DFT results

tetragonal Al2Pt2La (space group No. 129) / r2SCAN / absorptive part of the interband relative permittivity at 3 eV: 6.3 / absorptive part of the interband relative permittivity at 5 eV: 8.1
orthorhombic Sn3AlLa4 (space group No. 25) / r2SCAN / electronic DOS at the Fermi energy: 0.52 per eV per atom
Ba2CeZrS6 (space group P21/c) / r2SCAN+rVV10 / valence-band separation Ev1 − Ev2: 0.00 eV
orthorhombic CoCaGe2 (space group No. 63) / r2SCAN / electric field gradient Vzz at Ca: 1.03 ×10²¹ V/m² / ηQ(Ca): 0.38 / magnitude of the Ca quadrupole coupling constant: 1.02 MHz / highest Ca NQR frequency: 0.215 MHz / electric field gradient Vzz at Co: -0.40 ×10²¹ V/m² / ηQ(Co): 0.79
triclinic MoSn2RbF8 (space group No. 2) / HSE06 / max abs(m) in Mo atomic spheres: 1.72 μB
orthorhombic Sc3As2 (space group No. 62) / r2SCAN / elastic constant C44: 66.1 GPa / elastic constant C55: 55.9 GPa / elastic constant C66: 70.3 GPa
LiCmO2 (space group P21/c) / HSE06 / calculated E_gap: 4.82 eV
orthorhombic InLaBaO4 (space group No. 29) / r2SCAN / bulk modulus divided by modulus of rigidity: 2.52 / longitudinal sound velocity vL: 5.06 km/s / shear wave velocity: 2.58 km/s / average sound velocity: 2.89 km/s / Debye characteristic temperature: 338 K / κph,min: 0.88 W m-1 K-1